reaction Mo(CH2CHCH2)Cp(CO)2* → Mo(CH2CCH2)Cp(CO)2* + H* on Mo(321) precovered with 6.6 CO per nm², cell cross-section 1.67 nm^2 | rev-vdW-DF2 (remark: this method missed its lab check on clean surfaces' barriers; the barrier may be far too high, as the path may not begin at the reactant's lowest pose; any barrier to entering the layer is left out) | energy of the activated complex relative to the reactant in the gas phase: -3.00 eV
bare AlN (10-10) substrate, F atom (bonded to C, and to Al of the surface) of intact adsorbed octafluorocyclobutane, adsorption density 1.08 nm⁻² | r²SCAN on r²SCAN+rVV10 geometries | ground-state Bader charge of F: -0.72 e